DFT results

- rhombohedral graphite (C), 2D sheet, 3 layers thick: rVV10 avg. NN distance r$_{NN}$ 1.426 angstrom, thickness t measured between outermost atomic centres 6.808 angstrom, avg. interlayer spacing 3.404 angstrom
- Fe2P-type Pt$_2$Ge: PBE (remark: doubtful: it includes the strain energy of another functional's geometry) ΔH$_f$ -0.31 eV atom⁻¹
- cubic Rb$_2$NiF$_6$ (Fm$\bar{3}$m), (110) surface plane, 8.9 Å thin film: PBE (remark: doubtful: it includes the strain energy of another functional's geometry) surface energy γ 0.20 J/m^2
- orthorhombic Ga$_2$AlPAs$_2$ (Imm2), (010) surface plane, 6.0 Å thin film: PBE electron affinity χ 4.85 eV
- monoclinic LiAgBi$_2$I$_8$ (C2/m): revPBE (remark: doubtful: it includes the strain energy of another functional's geometry) ΔH$_f$ -0.57 eV atom⁻¹
- tetragonal TlInTe$_5$ (I$\bar{4}$), V$_{Te}^{0}$ (4-fold site), periodic cell with 28 atoms: HSEsol (remark: doubtful) total spin moment m$_s$ of the cell 0.000 Bohr magnetons
- Sc8P3I3 (P-1), Te substituting for I (site 1 of 2), 1 in 6: r2SCAN (remark: doubtful: it includes the strain energy of another functional's geometry) ΔE$_{sub}$ -1.23 eV
- cubic CeB$_6$ (Pm$\bar{3}$m), La$_{Ce}$, on 1 of 4 sublattice sites: MACE-MPA-0 (machine-learned potential) ΔE$_{sub}$ -0.20 eV
- monoclinic WMoTe$_4$ (C2/m): PBE0@PBE computed lowest direct band-gap energy E$_{dir}$ 2.066 eV
- monoclinic Mn$_2$CoNiP$_2$ (P2$_1$/m), Fe$_{Mn}$ (site 1 of 2), 12.5% Fe substitution: LDA density of states within about 0.4 eV of the Fermi energy 0.720 states/eV per atom, near-E$_F$ spin polarization -35.87 %, total spin moment m$_s$ of the cell 18.12 Bohr magnetons, maximum spin magnetic moment on a single atom 2.291 Bohr magnetons
- ZrTi2N3 (P-3m1), Nb substituting for Ti, 1 in 8: PBE ΔE$_{sub}$ 1.27 eV
- CdI2-type HfSe$_2$, 2D sheet, 2 layers thick: PBE+D3(BJ) avg. NN distance r$_{NN}$ 2.669 angstrom, thickness t measured between outermost atomic centres 9.267 angstrom, avg. interlayer spacing 6.101 angstrom